Q: What does LDA on r²SCAN+rVV10 geometries give for a free-standing (011) film of 8 cation layers cut from monoclinic (P21/c) Hf0.5Zr0.5O2 (Hf and Zr in alternate planes, with 1 HF taken up on each face per 38 Å² cell) (remark: not checked against measurements; sensitive to the arrangement of H)?
A: The magnitude of the vacuum-level offset between the two faces is 0.07 eV.

Task: estimate the r²SCAN on r²SCAN+rVV10 geometries result for a t-HfO2 (110) slab in vacuum (P42/nmc, 8 cation layers) (3.6 x 3.6 x 5.2 Å reference cell for hkl, uncovered surfaces) (remark: not checked against measurements; it may have no barrier to the lower form; only metastable).
Answer: magnitude of the vacuum-level offset between the two faces 0.07 eV

Q: What does r²SCAN on r²SCAN+rVV10 geometries give for an unsupported 6-cation-layer slab model of the brookite TiO2 (010) surface (indices for (a, b, c) = (9.2, 5.4, 5.1) Å, 2 HF(ads) per 47 Å² on each side) (remark: not checked against measurements; sensitive to the arrangement of H)?
A: The magnitude of the vacuum-level offset between the two faces is 0.39 eV.

Q: What does PBEsol on r²SCAN+rVV10 geometries give for a slab model of the antipolar orthorhombic Pbca ZrO2 (010) surface (free-standing, 6 cation layers) (indices for (a, b, c) = (10.1, 5.3, 5.1) Å, 2 HF(ads) per 51 Å² on each side) (remark: not checked against measurements; sensitive to the arrangement of H)?
A: The magnitude of the vacuum-level offset between the two faces is 0.01 eV.

Task: estimate the PBEsol on r²SCAN+rVV10 geometries result for an unsupported 6-cation-layer slab model of the rutile (P42/mnm) GeO2 (101) surface ((2×1) surface cell of 46 Å², 2 NH3 adsorbed per side) (remark: not checked against measurements; sensitive to the arrangement of H).
Answer: magnitude of the vacuum-level offset between the two faces 0.00 eV